Calculated properties

Compound, Symmetry, Case, Theory, Remark, Result
monoclinic Nb11Ta, P2/m, -, PET-OMat-S (machine-learned potential), -, mean atomic volume 18.3 A^3/atom
(11-20) rhombohedral ordered In0.25Ga0.75P0.25As0.75 surface, R3m, 4.0 Å thin film, HSEsol+SOC, -, ionization potential (IP) 5.76 eV
IrAl3, P42/mnm, "(100) surface, 16.3 Å film", DFT-PBEsol, -, calculated band gap Eg 0.00 eV
tetragonal ordered CdS0.4Se0.6, I-4m2, -, DFT (r2SCAN), -, calculated largest gap near EF 1.174 eV; calculated gap between the highest occupied and lowest unoccupied levels 1.174 eV
triclinic MoOBrCl3, P1, -, hybrid DFT (HSE06), -, calculated band gap Eg 1.67 eV
Nb6AgHg3, Amm2, -, optB88-vdW, -, electronic DOS in a window of about ±0.4 eV centered on the Fermi energy 0.647 states/eV per atom
(110) cubic AlZnIr2 surface, Fm-3m, 8.5 Å thin film, PET-OMat-S (machine-learned potential), -, surface energy γ 1.92 J/m²
Bi2Sb2STe5, Cm, "sheet, 1 layer", DFT (LDA), -, enthalpy of formation -0.14 eV/atom
tetragonal ordered ZnGe0.5Si0.5N2, I-4, "substitutional Bi impurity at the Ge site, 1/4 substitution", mBJ, -, total spin magnetic moment of the cell 1 μB; maximum spin magnetic moment on a single atom 0.193 μB
(11-20) trigonal Pb2MgSSe2 surface, P3m1, 4.1 Å thin film, SCAN+rVV10, -, conduction band minimum below the vacuum level 2.97 eV
hexagonal YFBr2, P6_3/mmc, "two-dimensional structure, number of layers: 2", HSE06+D3, -, conduction band minimum below the vacuum level 3.14 eV
monoclinic Pt4Ti3Si4, C2/m, "neutral Pt antisite on the Ti site (13-fold site), simulation box of 33 atoms", vdW-DF3-opt2, -, electronic DOS in a window of about ±0.4 eV centered on the Fermi energy 0.572 states/eV per atom
(11-20) rhombohedral BiCuS2 surface, R-3m, 10.4 Å thin film, SOGGA, -, ionization potential (IP) 4.78 eV
hexagonal MgS (magnesium sulfide), P6_3mc, "(10-10) face, 3.5 Å thin film", DFT (LDA), -, ionization potential (IP) 4.78 eV
RhPdNiAl, F-43m, "Zn substituting for Ni, 1 in 8", WC, doubtful, total spin magnetic moment of the cell 5.54 μB
TaRhNi4, F-43m, "neutral Ta vacancy, 24-atom cell", DFT (r2SCAN), -, "avg. 1NN radial relaxation around the defect (+ outward, − inward) 0.010 angstrom; largest host-atom relaxation distance 0.028 angstrom"
(010) monoclinic Sn2Pd4Ca3 surface, C2/m, 6.8 Å thin film, HISS, doubtful: it includes the strain energy of another functional's geometry, surface energy γ 1.01 J/m²
rhombohedral ordered Sn0.5Ge0.5, R3m, "substitutional Sb impurity at the Sn site (site 1 of 4), 1/16 substitution", DFT-PBEsol, -, substitutional energy 0.53 eV
Zr2Ge, I4/mmm, "(100) surface, 5.8 Å film", DFT (r2SCAN), -, electron work function 3.49 eV
rhombohedral BiSrO3, R-3, -, hybrid DFT (HSE06), -, enthalpy of formation -1.82 eV/atom
monoclinic Ga3InN3As, Cm, -, DFT-PBEsol, -, electronic DOS in a window of about ±0.2 eV centered on the Fermi energy 0.075 states/eV per atom; Hill shear modulus 50.71 GPa; Hill-averaged Young's modulus 133.4 GPa; Poisson's ratio (Hill) 0.316; HV (empirical estimate) 7.657 GPa; isotropic aggregate VP 5.541 km s⁻¹
(100) monoclinic CrRbI3 surface, C2/m, 13.6 Å thin film, DFT-PBEsol, -, electron work function 3.59 eV
tetragonal Pd5TiSi, P4/mmm, "neutral Ti antisite on the Si site, simulation box of 28 atoms", r2SCAN+SOC, -, electronic DOS in a window of about ±0.4 eV centered on the Fermi energy 0.356 states/eV per atom
orthorhombic ordered ScSe0.25S0.75, Cmmm, "substitutional P impurity at the S site (site 1 of 2), 1/12 substitution", DFT (r2SCAN), -, substitutional energy 0.45 eV
orthorhombic Pt3Zn5V, Imm2, -, HISS, doubtful: the cell isn't fully relaxed, electronic DOS in a window of about ±0.4 eV centered on the Fermi energy 0.263 states/eV per atom; spin polarization near the Fermi level 2.40 %; maximum spin magnetic moment on a single atom 2.528 μB; formation energy referenced to the I4/mmm phases of VZn8 and VPt8 -482.9 meV atom⁻¹
trigonal Zn5MgS5Te, P3m1, "substitutional As impurity at the S site (site 5 of 5), 1/15 substitution", DFT (r2SCAN), -, cell length a 3.923 angstrom; cell length c 19.53 angstrom; mean dopant-site bond length (CN = 4) 2.389 angstrom; atomic volume change ΔΩ/Ω0 0.768 %
monoclinic Ge5Se3S3, Cm, -, DFT (LDA), doubtful: it includes the strain energy of another functional's geometry, formation energy referenced to the C2/m phases of Ge5Se6 and Ge5S6 8.165 meV atom⁻¹
trigonal Sn4Ag9Au3, P3m1, -, MACE-MPA-0 (machine-learned potential), -, enthalpy of formation 0.05 eV/atom
(100) tetragonal Al2GaV5 surface, I4/mmm, 3.7 Å thin film, r2SCAN+SOC, -, electronic DOS in a window of about ±0.2 eV centered on the Fermi energy 1.218 states/eV per atom
LuCuIn, P-62m, "(10-10) surface, 18.9 Å film", hybrid DFT (HSE06), doubtful: it includes the strain energy of another functional's geometry, surface energy γ 1.47 J/m²
trigonal Sn2InTe3, P-3m1, -, DFT-PBEsol, -, enthalpy of formation -0.28 eV/atom
orthorhombic In3CuAu2Y2Ca, Amm2, -, PET-OMat-S (machine-learned potential), -, bulk modulus B 69 GPa